DFT results

Calculations on the gas-phase dissociative ionization e⁻ + MgCp2 → MgCp⁺ + Cp + 2 e⁻ with PBE0-D3(BJ)//ωB97X-D3(BJ) (remark: not checked against measurements) yield a thermochemical threshold Eth(0 K) of 9.95 eV.
Calculations on the reaction [C4H7O]* + Mo(CO)6 → [C4H7O]Mo(CO)5* + CO at a full inhibitor layer of butanal (bound by butanal → C4H7O* + ½ H2; 5.9 per nm²), less one molecule per cell, on clean Mo(110) (supercell area of 1.54 nm²) with r2SCAN+rVV10 (remark: not checked against measurements) yield a reaction energy to the adsorbed products, relative to the separated reactants of 2.15 eV.
With LAK + Boltzmann transport with a constant mean free path, we obtain for OsTiSi (Ima2) (r2SCAN-relaxed structure, c < a < b) (remark: not checked against measurements) a [ρ(B) − ρ(0)]/ρ(0) (orbital, B ⊥ J, mean of three axes, Bλ = 100 T nm) of 1.9 %, a [ρ(B) − ρ(0)]/ρ(0) (orbital, B ⊥ J, mean of three axes, Bλ = 1000 T nm) of 53 %, an orbital LMR at B × MFP = 100 T nm (mean of three axes) of 0.58 % and an orbital LMR at B × MFP = 1000 T nm (mean of three axes) of 12 %.
With PBEsol on rescaled r2SCAN geometries, we obtain for NbSi2 (P6_222) (remark: not checked against measurements) a bulk ballistic G/A along [10-10] (T = 300 K) of 0.349 ×10¹⁵ S/m².
Calculations on the reaction Bi (adatom) + Sb (top layer) → Bi (top layer) + Sb (adatom) (an adatom's exchange into the top layer) on clean (110) face of GaSb (surface supercell of 1.58 nm²) with r2SCAN+rVV10 (remark: not checked against measurements) yield an activation energy of 0.92 eV and a barrier for the reverse reaction of 0.67 eV.
Calculations on a single hafnium atom adsorbed on the Si-terminated (021) facet of HfSi2 in the C49 structure (lowest-energy surface reconstruction found within the (1×1) cell) with RPBE (remark: the same calculation in r2SCAN missed its lab check on pure metals' adatoms; a lower path may exist; uses lower magnetic states in which it wasn't relaxed) yield an Em∥, migration barrier in the [100] direction of 0.62 eV, a sum of formation and migration energies for diffusion along [100], stoichiometric composition at 300 °C of 2.82 eV, a migration energy perpendicular to [100] of 1.14 eV and an Ea of diffusion ⊥ [100], formation energy included, stoichiometric crystal at 300 °C of 3.35 eV.
With a mean-field microkinetic model on r2SCAN+rVV10//rev-vdW-DF2 (worse than guessing on published processes), we obtain for Ir(Me-amd)(CO)2-based thermal ALD of iridium on iridium (111) with (CH3)2NNH2 as the second reactant (doses: 10 Pa for 2 s then 100 Pa for 10 s, with 5 s purges, Me-amd: N,N'-dimethylacetamidinate) (remark: this model missed its lab check; the model has no sink for the precursor's carbon, so any that stays limits growth; no growth of Ir, with solid C favoured; that may be false, as this functional puts deposition too far uphill; not yet steady) a net areal density of Ir atoms added per cycle at 100 °C of 0.0062 atoms/nm².
With RPBE//r2SCAN+rVV10, we obtain for the reaction H* + H* → H2(g) (recombinative desorption) at the two atoms of one dimer (Si-H and Si-H) on H-terminated Si(001)-(2×1) (surface supercell of 2.36 nm²) (remark: not checked against measurements) a reaction energy to the separated products of 1.85 eV, a reaction energy to the adsorbed products, before desorption of 1.86 eV and a desorption energy of the gaseous product of -0.02 eV.